HfO2 (space group Pca21), interstitial H next to interstitial O, charge 0, spin 1/2, about C1 symmetry, nucleus: O with 1 H at 0.99 Å and 3 Hf at 2.14 to 2.40 Å, part of the defect, 2.29 Å from the atom with the most spin | HSE06 (remark: this charge is never the stable one; the electron may be partly the host's own) | ¹⁷O principal hyperfine coupling constant (smallest in magnitude): -7.14 MHz | ¹⁷O principal hyperfine coupling constant (middle by magnitude): -7.47 MHz | ¹⁷O principal hyperfine coupling constant (largest in magnitude): -16.1 MHz | core contribution to the ¹⁷O Fermi contact term: 2.05 MHz
α-quartz silicon dioxide (space group P3221), Mg_Si-Va_O associate, charge +1, spin 1/2, about C1 symmetry, nucleus: O with 1 Si at 1.57 Å and 1 Mg at 1.80 Å, 3.14 Å from the atom with the most spin | HSE06 (remark: HSE06, which gave the structure, may spread the hole too far) | ¹⁷O principal hyperfine coupling constant (smallest in magnitude): 3.06 MHz | ¹⁷O principal hyperfine coupling constant (middle by magnitude): 3.24 MHz | ¹⁷O principal hyperfine coupling constant (largest in magnitude): -10.2 MHz | core contribution to the ¹⁷O Fermi contact term: 3.62 MHz